DFT results

According to r2SCAN meta-GGA, PdCs2F6 [P-3m1, No. 164] (remark: doubtful: two programs disagree under PBEsol) has a cell parameter along the c axis of 5.018 Å.